Simulation summary

1. rhombohedral platinum monoboride (No. 166): r2SCAN+D4 density 14.84 g/cm³, energy above competing phases 14 meV/atom, states at Fermi level 0.17 per eV per atom; vs measured: PtB (hexagonal, P63/mmc): density = 17.25 g/cm³ (theoretical density)